Calculated properties

Within r²SCAN+rVV10, the (102) surface of CdS2O3·2H2O (space group P21/c) is found to have a surface energy per unit area of 0.33 J m⁻².

The (01-1) surface plane of H5As3O10 (space group P-1) was studied in r²SCAN+rVV10, where its surface energy per unit area equals 0.28 J m⁻².

Within DFT (r2SCAN), the (100) surface plane of C15 Rh2La is found to have a surface energy per unit area of 1.59 J m⁻².

Within DFT (r2SCAN), the (102) surface plane of WSrN3 (space group P21/c) is found to have a surface energy per unit area of 0.93 J m⁻².